First-principles data

| Compound | Space group | Case | Functional | Remark | Result |
|---|---|---|---|---|---|
| Cu3SbSe3 | Pnma, #62 | Sb-on-Cu antisite, Wyckoff position 4c at (0.21, 0.25, 0.05), growth conditions giving the defect its lowest formation energy | r2SCAN with HSE06 band edges | further charges may be stable | ΔEf(q = +2) with the Fermi energy at the VBM 0.62 eV; ΔEf(q = +1) with the Fermi energy at the VBM 1.21 eV; ΔEf(q = 0) with the Fermi energy at the VBM 1.71 eV; ΔEf(q = -1) with the Fermi energy at the VBM 2.70 eV; ΔEf(q = -2) with the Fermi energy at the VBM 3.99 eV; ΔEf(q = -3) with the Fermi energy at the VBM 5.35 eV |
| Hg2GeSiAs4(110) surface | I-4, #82 | half a layer of As termination above HgGe | r2SCAN+rVV10 | - | electron work function 4.89 eV |
| LaCr2Al20(111) surface | Fd-3m, #227 | 3 Al termination above CrAl3 and, on the other side, La termination above 3 Al | r²SCAN | - | averaged surface energy E_surf 1.02 J/m²; azimuthally averaged mean surface stress (tensile > 0) 2.4 N/m |
| Rb2AgCl3 | Pnma | (001) surface, ending in Rb over Cl, from the bulk band edges | HSE06 | - | conduction band minimum below the vacuum level 1.61 eV |
| SrAl2GeO6 | C2/c | O vacancy, site 8f at 0.14 0.21 0.7, in the growth that favours it most | r2SCAN with HSE06 band edges | further charges may be stable | ΔEf(q = +2) with the Fermi energy at the VBM -4.29 eV; ΔEf(q = +1) with the Fermi energy at the VBM -0.53 eV; ΔEf(q = 0) with the Fermi energy at the VBM 1.63 eV |
| Y2ZnO4 | C2/m, #12 | interstitial H atom, at the chemical potential limit most favorable to the defect | r2SCAN with HSE06 band edges | - | formation energy (EF = Eg/2) 0.52 eV |
| TiSn4O10 | P-1 | neutral Ti vacancy, Ti-rich | r²SCAN | - | formation energy 16.23 eV |
| CuAlS0.5Te1.5 | I-42d, #122 | disordered solid solution | r2SCAN+rVV10 | - | heat of formation -0.50 eV atom⁻¹ |
| FeSi-type RhSn(110) surface | - | Sn termination above RhSn | r²SCAN | - | γ_surf 1.13 J/m² |
| BeSiAsP | Cc | (010) surface, ending in SiAs over BeP | r²SCAN | - | calculated Eg(surface) 0.72 eV |
| FeNbTe2 | P21/c | - | r2SCAN+rVV10 | - | net moment μ_net of the free-standing layer 2 μB per formula unit; layer thickness between outermost atomic planes 4.55 Å; interlayer distance in the bulk crystal 7.39 Å; shortest interlayer contact 3.94 Å |
| CaLu0.25Al1.75O4 | Pnma | random alloy | HSE06 | - | calculated band gap 6.37 eV |
| Cu3As0.5Sb0.5Se4 | I-42m, #121 | disordered solid solution | r²SCAN | - | energy of mixing 1.2 meV per atom; interaction parameter Ω 0.040 eV per shared site; theoretical density 5.70 g/cm^3; excess volume over the linear Vegard interpolation between end members 0.0 % |
| lithium guanidinate (CH4LiN3) | P21/c, #14 | - | r2SCAN+rVV10 | - | calculated band gap of the monolayer 3.78 eV; calculated Eg,dir (monolayer) 3.91 eV |
| ζ′-Ag2Ga(10-10) surface | - | half a layer of Ag2Ga termination above Ag | r²SCAN | - | γ_surf 0.94 J/m² |
| ThPSe(102) surface | P4/nmm, #129 | ThP termination above 2 Se | r²SCAN | - | electron work function 3.56 eV |